First-principles data

AB-type thermal ALD process for NbSi₂ on Si-terminated NbSi₂(10-12) (A = Nb(N(CH₃)₂)5, B = Si₃H₈), doses: 10 Pa for 2 s then 100 Pa for 10 s, with 5 s purges by a mean-field microkinetic model on r2SCAN+rVV10//rev-vdW-DF2 (worse than guessing on published processes) (remark: this model missed its lab check; growth from the precursor alone may be false; the model has no sink for the precursor's carbon, so any that stays limits growth; saturation is unsure, as dense layers rebuild the surface; no growth of NbSi2, with solid Si3N4 favoured; that may be false, as this functional puts deposition too far uphill; not yet steady) → net Nb growth per cycle (100 °C) 0.00 atoms/nm², net Si growth per cycle (100 °C) 0.0051 atoms/nm², net Nb growth per cycle (200 °C) 0.00 atoms/nm², net Si growth per cycle (200 °C) 0.00 atoms/nm²